With WC, we obtain for monoclinic NbTi<sub>3</sub>CN<sub>3</sub> (Cm, #8) a computed energy gap of 0.00 eV.
With DFT (LDA), we obtain for trigonal ordered In<sub>0.5</sub>Al<sub>0.5</sub>N (P3m1, #156) a computed energy gap of 0.63 eV. As measured, In0.5Al0.5N (alloy, wurtzite, P63mc) has an optical gap of 2.56 eV (film, sputtered on sapphire, degenerate n-type 10^20-10^21 cm-3, Burstein-Moss shifted).